Calculated properties

Compound  Symmetry  Case  Method  Remark  net magnetization [μ_B/atom]
rhombohedral Mn3C2 (0001) surface  R-3c  d_slab = 8.8 Å  LDA  -  1.16
cubic VCo  Pm-3m  -  HSE06  -  1.00
tetragonal Ba2CuGe2O7 (100) surface  P-42_1m  d_slab = 4.2 Å  HISS  -  0.08
Fe10Si  -  film, in (100) orientation,, with a thickness of about 10 Å  PBEsol  -  2.11
tetragonal Ni2AuCu (110) surface  P4mm  d_slab = 5.7 Å  PBEsol  -  0.28
tetragonal Hf4CrN4  I4/m  -  HSE06  -  0.20
tetragonal UIr2Si2 (100) surface  P4/nmm  d_slab = 4.1 Å  PBEsol+SOC  not the ground state  0.27
monoclinic FeIr2 (100) surface  C2/m  d_slab = 14.0 Å  PBEsol  not the ground state  0.75